{"formula": "the reaction cyclo[C(CHCH3)CHCHCHCH]* → cyclo[C(CHCH2)CHCHCHCH]* + H* on Al/Co-terminated CoAl(110)", "xc": "r2SCAN+rVV10//rev-vdW-DF2", "remark": "the same calculation in rev-vdW-DF2 missed its lab check; the slab's lower magnetic state isn't used", "forward activation barrier from the adsorbed reactant [eV]": 0.18, "E_TS relative to the gas-phase reactant [eV]": -2.64}
{"formula": "elementary step CCCCC* → CCC* + C2* on CoSi(100) with mixed Co/Si termination", "xc": "optB88-vdW//rev-vdW-DF2", "remark": "the same calculation in rev-vdW-DF2 missed its lab check", "forward activation barrier from the adsorbed reactant [eV]": 1.09}
{"formula": "decomposition of surface-bound AlH2(CH3) to surface-bound AlH2 and CH3 on aluminum-terminated Al3Ti(110)", "xc": "optB88-vdW//rev-vdW-DF2", "remark": "the same calculation in rev-vdW-DF2 missed its lab check", "forward activation barrier from the adsorbed reactant [eV]": 0.57, "E_TS relative to the gas-phase reactant [eV]": -1.34}
{"formula": "the reaction AlCl* → Al* + Cl* on Mo(110)", "xc": "RPBE//rev-vdW-DF2", "forward activation barrier from the adsorbed reactant [eV]": 0.59, "E_TS relative to the gas-phase reactant [eV]": -1.81}
{"formula": "the reaction AlCpCl2* → AlCl2* + (Cp)* on Al-terminated γ-TiAl(110)", "xc": "optB88-vdW//rev-vdW-DF2", "remark": "the same calculation in rev-vdW-DF2 missed its lab check", "forward activation barrier from the adsorbed reactant [eV]": 0.39, "E_TS relative to the gas-phase reactant [eV]": -1.66}
{"formula": "CH3C(CH)NC(CH3)NC(CH2)CH2* → CH3C(C)NC(CH3)NC(CH2)CH2* + H* on Cu(111)", "xc": "r2SCAN+rVV10//rev-vdW-DF2", "remark": "the same calculation in rev-vdW-DF2 missed its lab check", "forward activation barrier from the adsorbed reactant [eV]": 1.67}
{"formula": "scission of chemisorbed CH3NC(CH3)NCH2 into adsorbed CH3NC(CH3)NCH and adsorbed H on CsCl-type RuSi(110) with Ru/Si termination", "xc": "optB88-vdW//rev-vdW-DF2", "remark": "the same calculation in rev-vdW-DF2 missed its lab check", "forward activation barrier from the adsorbed reactant [eV]": 0.94, "E_TS relative to the gas-phase reactant [eV]": -1.51}
{"formula": "the reaction NiF2* → NiF* + F* on Ni/Si-terminated NiSi(111)", "xc": "optB88-vdW//rev-vdW-DF2", "remark": "the same calculation in rev-vdW-DF2 missed its lab check; the saddle has no imaginary mode on a rigid slab; the surface itself rearranges; the barrier may be too low, as DFT didn't follow the whole path", "forward activation barrier from the adsorbed reactant [eV]": 0.07}
{"formula": "the reaction NH3* → NH2* + H* on Ir(211)", "xc": "RPBE//rev-vdW-DF2", "forward activation barrier from the adsorbed reactant [eV]": 0.99, "E_TS relative to the gas-phase reactant [eV]": 0.04}
{"formula": "CH3O(ads) → CH3(ads) + O(ads) on Si-terminated RhSi(011) (MnP type, axes b < a < c)", "xc": "RPBE//rev-vdW-DF2", "forward activation barrier from the adsorbed reactant [eV]": 2.38}
{"formula": "cleavage of hydrogen from surface-bound SiH3CH3, with SiH2CH3 and H both staying adsorbed, on NbSi2(10-12) terminated by silicon", "xc": "RPBE//rev-vdW-DF2", "forward activation barrier from the adsorbed reactant [eV]": 0.04, "E_TS relative to the gas-phase reactant [eV]": -0.06}
{"formula": "decomposition of surface-bound cyclo[C(C(CH2)2)CCHC(CH3)CHCH] to adsorbed cyclo[C(C(CH)(CH2))CCHC(CH3)CHCH] and adsorbed H over Ru(10-15)", "xc": "rev-vdW-DF2", "remark": "this method missed its lab check", "forward activation barrier from the adsorbed reactant [eV]": 0.45}
{"formula": "the reaction SiCl2CH3* → SiClCH3* + Cl* on Si-terminated C49-TiSi2(021) (axes a < c < b)", "xc": "r2SCAN+rVV10//rev-vdW-DF2", "remark": "the same calculation in rev-vdW-DF2 missed its lab check; the saddle is mainly another motion than the bond's breaking", "forward activation barrier from the adsorbed reactant [eV]": 0.66}
{"formula": "the reaction CH2* → CH* + H* on Si-terminated hexagonal MoSi2(10-11)", "xc": "optB88-vdW//rev-vdW-DF2", "remark": "the same calculation in rev-vdW-DF2 missed its lab check", "forward activation barrier from the adsorbed reactant [eV]": 0.85}
{"formula": "reaction Ti(CH3CH(CH3)O)(NH2)* → Ti(CH3CH(CH3)OH)(NH)* on N/Ti-terminated TiN(100)", "xc": "optB88-vdW//rev-vdW-DF2", "remark": "the same calculation in rev-vdW-DF2 missed its lab check", "forward activation barrier from the adsorbed reactant [eV]": 2.51}
{"formula": "loss of one H atom from adsorbed CH4 to the Al/Ir-terminated IrAl(110) surface, leaving CH3* and H*", "xc": "RPBE//rev-vdW-DF2", "forward activation barrier from the adsorbed reactant [eV]": 0.93, "E_TS relative to the gas-phase reactant [eV]": 0.98}
{"formula": "decomposition of surface-bound Rh(CH3C(O)CHC(CH2)O) to adsorbed Rh and adsorbed CH3C(O)CHC(CH2)O on rhodium (211)", "xc": "RPBE//rev-vdW-DF2", "remark": "the barrier may be far too high, as the path may not begin at the reactant's lowest pose", "forward activation barrier from the adsorbed reactant [eV]": 1.01}
{"formula": "MoO(NH2)Cl4* dissociation to MoO(NH)Cl4* and H* on the Mo/N termination of β-Mo2N(001)", "xc": "r2SCAN+rVV10//rev-vdW-DF2", "remark": "the same calculation in rev-vdW-DF2 missed its lab check; may include the slab's own magnetism", "forward activation barrier from the adsorbed reactant [eV]": 1.49}
{"formula": "reaction Cu(dmap)2* → Cu(CH3N(CH3)CH2CH(CH2)O)(dmap)* + H* on Al-terminated θ-CuAl2(001)", "case": "dmap: 1-dimethylamino-2-propoxide", "xc": "rev-vdW-DF2", "remark": "this method missed its lab check", "forward activation barrier from the adsorbed reactant [eV]": 1.60, "E_TS relative to the gas-phase reactant [eV]": -2.99}
{"formula": "fragmentation of surface-bound Ru(CH3C(CH2)C(CH2)CH2) into adsorbed atomic ruthenium and adsorbed CH3C(CH2)C(CH2)CH2 on the aluminum-terminated RuAl(100) facet", "xc": "r2SCAN+rVV10//rev-vdW-DF2", "remark": "the same calculation in rev-vdW-DF2 missed its lab check; DFT didn't follow the whole path", "forward activation barrier from the adsorbed reactant [eV]": 1.46}
{"formula": "dissociation of surface-bound cyclo[CH(CH2CH3)CH2CH2CH2CH2] into cyclo[C(CH2CH3)CH2CH2CH2CH2]* and H* on NiSi2(111) terminated by Si", "xc": "optB88-vdW//rev-vdW-DF2", "remark": "the same calculation in rev-vdW-DF2 missed its lab check", "forward activation barrier from the adsorbed reactant [eV]": 1.66, "E_TS relative to the gas-phase reactant [eV]": 0.99}
{"formula": "surface reaction AlI* ⟶ Al* + I* on the Al/Rh-terminated RhAl(110) slab", "xc": "r2SCAN+rVV10//rev-vdW-DF2", "remark": "the same calculation in rev-vdW-DF2 missed its lab check", "forward activation barrier from the adsorbed reactant [eV]": 0.50, "E_TS relative to the gas-phase reactant [eV]": -3.12}
{"formula": "the reaction Al(CH3O)I2* → AlI2* + CH3O* on Al-terminated Al3Ta(110)", "xc": "RPBE//rev-vdW-DF2", "remark": "a stray imaginary mode, so a lower structure may lie near", "forward activation barrier from the adsorbed reactant [eV]": 0.89, "E_TS relative to the gas-phase reactant [eV]": -1.05}
{"formula": "decomposition CH3N(CH2)CCHN(CH2)CH2* → CH3N(CH)CCHN(CH2)CH2* + H* over Ni-terminated δ-Ni2Si(100), indexed with b < a < c", "xc": "rev-vdW-DF2", "remark": "this method missed its lab check", "forward activation barrier from the adsorbed reactant [eV]": 0.51}